First-principles data

formula & space group & theory & remark & result \\
\hline
Sb₃Te₇ & C2 & r2SCAN+rVV10 & without spin-orbit coupling & theoretical VBM–CBM gap 0.11 eV \\
Y8Ti5Tc3O28 & R-3m & r2SCAN+U & - & G 107 GPa; E 273 GPa \\
TiAg₇ & Fm3̄m & DFT (r2SCAN) & - & theoretical VBM–CBM gap 0.00 eV \\
Au3IrOF4 & P-1 & r2SCAN+rVV10 & - & formation energy per atom -0.95 eV per atom \\